Simulation summary

Formula, System, Functional, Remark, Result
reaction Mo(CH2CHCH2)Cp(CO)2* → Mo(CH2CHCH2)(CO)2* + (Cp)* on Mo(110) precovered with 4.6 O per nm², slab area 1.75 × 10⁻¹⁴ cm² per cell, r2SCAN+rVV10//rev-vdW-DF2, "the same calculation in rev-vdW-DF2 missed its lab check on clean surfaces' barriers; the barrier may be too high, as the path starts above the reactants' lowest state; any barrier to entering the layer is left out; DFT didn't follow the whole path", "apparent activation barrier, referenced to the gas-phase reactant -3.01 eV"
"SiH₃CH₃* → SiH₂CH₃* + H* on Mo₃Si(110), Si-terminated, 3.7 PF₃ nm⁻² precoverage", slab area 1.35 × 10⁻¹⁴ cm² per cell, optB88-vdW//rev-vdW-DF2, "the same calculation in rev-vdW-DF2 missed its lab check on clean surfaces' barriers; the saddle has no imaginary mode on a rigid slab; the layer rearranges into a higher form than its reference, and a lower one may exist", "apparent activation barrier, referenced to the gas-phase reactant -0.72 eV; ΔETS relative to the clean surface (gas-phase reference for both) 0.20 eV"
HCOOH* dissociation into HCO* and OH* on Ir(211) with 1.8 preadsorbed CH₂CHCH₂ per nm², slab area 1.09 × 10⁻¹⁴ cm² per cell, r2SCAN+rVV10//rev-vdW-DF2, the same calculation in rev-vdW-DF2 missed its lab check on clean surfaces' barriers; any barrier to entering the layer is left out, "apparent activation barrier, referenced to the gas-phase reactant -0.80 eV"
the reaction Rh(acac)(CO)2* → Rh(acac)(CO)* + CO* on Rh(111) precovered with 6.4 CH3 per nm², "1.57 nm² cell, acac: acetylacetonate", optB88-vdW//rev-vdW-DF2, the same calculation in rev-vdW-DF2 missed its lab check on clean surfaces' barriers; any barrier to entering the layer is left out, "apparent activation barrier, referenced to the gas-phase reactant -2.65 eV"
reaction Co(CO)₃(NO)* → Co(CO)₃* + NO* on Co/Si-terminated CoSi(100) precovered with 5.1 CH₃ per nm², slab area 1.17 × 10⁻¹⁴ cm² per cell, optB88-vdW//rev-vdW-DF2, "the same calculation in rev-vdW-DF2 missed its lab check on clean surfaces' barriers; the barrier may be too high, as the path starts above the reactants' lowest state; the saddle has no imaginary mode on a rigid slab; the surface itself rearranges; the layer rearranges into a higher form than its reference, and a lower one may exist; any barrier to entering the layer is left out; further bonds break past the saddle", "apparent activation barrier, referenced to the gas-phase reactant -1.84 eV"
the reaction MoOCl4* → MoCl4* + O* on Si-terminated tetragonal MoSi2(112) precovered with 5.6 I per nm², 1.24 nm² cell, RPBE//rev-vdW-DF2, "the barrier may be too high, as the path starts above the reactants' lowest state; the surface itself rearranges; the layer rearranges into a higher form than its reference, and a lower one may exist; the search may have missed a lower arrangement of the layer; any barrier to entering the layer is left out", "apparent activation barrier, referenced to the gas-phase reactant 3.07 eV"
reaction Ru(C2H5)Cp(CO)2* → Ru(C2H5)Cp(CO)* + CO* on Ru(10-15) precovered with 8.9 O per nm², slab area 1.69 × 10⁻¹⁴ cm² per cell, rev-vdW-DF2, "this method missed its lab check on clean surfaces' barriers; the layer has a lower arrangement that the search missed; the barrier may be too high, as the path starts above the reactants' lowest state; the layer rearranges into a higher form than its reference, and a lower one may exist; the search may have missed a lower arrangement of the layer", "apparent activation barrier, referenced to the gas-phase reactant -1.24 eV"
reaction CoCp(CO)2* → Co(CO)2* + (Cp)* on Si-terminated CoSi2(111) precovered with 16.1 Si per nm², slab area 1.49 × 10⁻¹⁴ cm² per cell, RPBE//rev-vdW-DF2, DFT didn't follow the whole path, "apparent activation barrier, referenced to the gas-phase reactant 0.83 eV"
WOF₄(a) → WOF₃(a) + F(a) on Si-terminated t-WSi₂(112) predosed to a coverage of 12.1 O atoms/nm², slab area 1.24 × 10⁻¹⁴ cm² per cell, RPBE//rev-vdW-DF2, "the barrier may be too high, as the path starts above the reactants' lowest state; the surface itself rearranges; the layer rearranges into a higher form than its reference, and a lower one may exist; may include a further rebuilding of the surface; DFT didn't follow the whole path; an earlier saddle may be higher", "apparent activation barrier, referenced to the gas-phase reactant 1.52 eV"
reaction Ti(N(CH3)2)3(Cp)* → Ti(N(CH3)2)2(Cp)* + N(CH3)2* on Si-terminated C54-TiSi2(111) precovered with 13.2 H per nm², slab area 1.82 × 10⁻¹⁴ cm² per cell, optB88-vdW//rev-vdW-DF2, "the same calculation in rev-vdW-DF2 missed its lab check on clean surfaces' barriers; the surface itself rearranges; counts from the reactant's rearranged layer; the top may be too high, as its layer is in a higher form than the reactant's; the search may have missed a lower arrangement of the layer; may include a further rebuilding of the surface", "apparent activation barrier, referenced to the gas-phase reactant 0.45 eV"
cleavage of SiHCl₃* into SiHCl₂* and Cl* on the (111) face of Ni/Si-terminated NiSi predosed with 0.6 iPr-dad per square nanometre, "1.54 nm² cell, iPr-dad: 1,4-diisopropyl-1,4-diazabutadiene", rev-vdW-DF2, "this method missed its lab check on clean surfaces' barriers; the path may rise further; any barrier to entering the layer is left out; only an estimate, as no saddle converged", "apparent activation barrier, referenced to the gas-phase reactant -0.23 eV"
reaction Cu(P(CH3)3)(acac)* → Cu(P(CH3)3)* + acac* on Al-terminated θ-CuAl2(001) precovered with 5.5 CH3 per nm², "1.83 nm² cell, acac: acetylacetonate", RPBE//rev-vdW-DF2, "the surface itself rearranges; the layer rearranges into a higher form than its reference, and a lower one may exist; only an estimate, as no saddle converged", "apparent activation barrier, referenced to the gas-phase reactant 0.53 eV"
the reaction SiHCl3* → SiCl3* + H* on Si-terminated TaSi2(10-12) precovered with 7.9 Br per nm², 1.53 nm² cell, rev-vdW-DF2, "this method missed its lab check on clean surfaces' barriers; the layer has a lower arrangement that the search missed; the barrier may be too high, as the path starts above the reactants' lowest state; the surface itself rearranges; the layer rearranges into a higher form than its reference, and a lower one may exist; may include a further rebuilding of the surface", "apparent activation barrier, referenced to the gas-phase reactant 1.84 eV"
"RuF₅* → RuF₄* + F* on RuAl(100), Al-terminated, 2.8 CH₃CH(CH₂)CH₃ nm⁻² precoverage", slab area 1.07 × 10⁻¹⁴ cm² per cell, RPBE//rev-vdW-DF2, any barrier to entering the layer is left out, "apparent activation barrier, referenced to the gas-phase reactant -5.98 eV"
the reaction NiCp(NO)* → Ni(cyclo[CCHCHCHCH])(NO)* + H* on Al/Ni-terminated NiAl(110) precovered with 10.7 H per nm², 0.94 nm² cell, r2SCAN+rVV10//rev-vdW-DF2, "the same calculation in rev-vdW-DF2 missed its lab check on clean surfaces' barriers; the barrier may be too high, as the path starts above the reactants' lowest state; the layer rearranges into a higher form than its reference, and a lower one may exist", "apparent activation barrier, referenced to the gas-phase reactant -0.06 eV; ΔETS relative to the clean surface (gas-phase reference for both) 0.91 eV"
reaction Ni(CH2CHCH2)(Cp)* → Ni(CH2CHCH2)* + (Cp)* on Ni-terminated δ-Ni2Si(100) (axes b < a < c) precovered with 7.6 H per nm², slab area 1.05 × 10⁻¹⁴ cm² per cell, RPBE//rev-vdW-DF2, "the layer rearranges into a higher form than its reference, and a lower one may exist", "apparent activation barrier, referenced to the gas-phase reactant 0.34 eV"
reaction H2* → 2 H* on Al-terminated γ-TiAl(110) precovered with 11.0 Cl per nm², slab area 1.37 × 10⁻¹⁴ cm² per cell, RPBE//rev-vdW-DF2, "the layer has a lower arrangement that the search missed; the barrier may be too high, as the path starts above the reactants' lowest state; the surface itself rearranges; counts from the reactant's rearranged layer; the top may be too high, as its layer is in a higher form than the reactant's; may include a further rebuilding of the surface; the layer is metastable; the saddle is mainly another motion than the bond's breaking", "apparent activation barrier, referenced to the gas-phase reactant 1.92 eV"